Pd8Zn2Bi [C2/m, no. 12]
functional: r²SCAN
real permittivity ε′ at 633 nm: -8.0
dielectric loss factor ε″ at 633 nm wavelength: 19